Simulation summary

DFT-HSE06 run on rutile SnO₂, carbon interstitial (Cᵢ), in the lowest-energy configuration along its migration path (remark: a rival form or path lies close; not checked against measurements) finished: lowest principal value of the elastic dipole (positive if it expands the crystal) (charge +4, Fermi level at the valence band top) = 2.8 eV, middle principal value of the elastic dipole (positive if it expands the crystal) (charge +4, Fermi level at the valence band top) = 3.5 eV, highest principal value of the elastic dipole (positive if it expands the crystal) (charge +4, Fermi level at the valence band top) = 23.8 eV
DD-r2SCAN run on InGaZnO₄ [P2/m], osmium dopant on a gallium site (Os(Ga)), ordered cation distribution, stable (not metastable) configuration for each charge state (remark: the spin is unsure; not checked against measurements) finished: lowest principal value of the elastic dipole (positive if it expands the crystal) (charge +1, Fermi level at the valence band top) = 5.5 eV, middle principal value of the elastic dipole (positive if it expands the crystal) (charge +1, Fermi level at the valence band top) = 5.7 eV, highest principal value of the elastic dipole (positive if it expands the crystal) (charge +1, Fermi level at the valence band top) = 10.7 eV
DD-r2SCAN run on zircon-type HfSiO₄, vacancy–vacancy defect pair (V(O)–V(Si)), ground-state configuration in each charge state (remark: not checked against measurements) finished: lowest principal value of the elastic dipole (positive if it expands the crystal) (charge -2, Fermi level at the valence band top) = 4.1 eV, middle principal value of the elastic dipole (positive if it expands the crystal) (charge -2, Fermi level at the valence band top) = 6.3 eV, highest principal value of the elastic dipole (positive if it expands the crystal) (charge -2, Fermi level at the valence band top) = 16.4 eV
DFT-PBEsol run on theta-TaN, antimony dopant on a tantalum site (Sb(Ta)) (remark: a doubtful electronic state; not checked against measurements) finished: lowest principal value of the elastic dipole (positive if it expands the crystal) = 7.6 eV, middle principal value of the elastic dipole (positive if it expands the crystal) = 7.6 eV, highest principal value of the elastic dipole (positive if it expands the crystal) = 17.5 eV